First-principles data

| compound | symmetry | system | measured | method | result |
|---|---|---|---|---|---|
| VZnO3 | Cmcm | Cl_O center (4-fold site), 1 in 18 | - | PBEsol | lattice constant a 5.435 Å; lattice constant b 10.13 Å; lattice constant c 5.332 Å; mean distance from the doped site to its 4 nearest neighbours 2.443 Å; change in volume per atom 5.004 % |
| ordered Ga0.5Al0.5BP2 | Cm | - | - | r2SCAN | lattice constant a 11.61 Å; lattice constant b 3.498 Å; lattice constant c 6.250 Å; density 3.210 g/cm³; mean distance to the nearest neighbour 2.078 Å; β of the conventional cell 99.03 ° |
| LaYP2 | R-3m | Se substituting for P, 25% Se | - | r2SCAN | lattice constant a 4.155 Å; lattice constant c 20.51 Å; mean distance from the doped site to its 6 nearest neighbours 3.052 Å; change in volume per atom 0.688 % |
| LiOH | P4/nmm | - | a = 3.549, c = 4.334 Å (tetragonal, single crystal, single-crystal neutron diffraction) | HSE06+D3 | lattice constant a 3.472 Å; lattice constant c 4.162 Å |
| W3Mo2Si10 | I4/mmm | Sb substituting for Si (site 2 of 5), 5% Sb | - | r2SCAN | lattice constant a 3.233 Å; lattice constant c 39.42 Å; mean distance from the doped site to its 10 nearest neighbours 2.716 Å; change in volume per atom 2.495 % |
| Cd3Pb3S5Se | P1 | - | - | r2SCAN | lattice constant a 4.058 Å; lattice constant b 7.037 Å; lattice constant c 10.78 Å |
| V3B2 | P4/mbm | Ni_V center (12-fold site), 16.7% Ni | - | r2SCAN | lattice constant a 5.608 Å; lattice constant c 3.029 Å; mean distance from the doped site to its 12 nearest neighbours 2.460 Å; change in volume per atom -2.505 % |
| CuLi5O4 | C2/m | - | - | r2SCAN | lattice constant a 4.612 Å; lattice constant b 9.124 Å; lattice constant c 4.604 Å |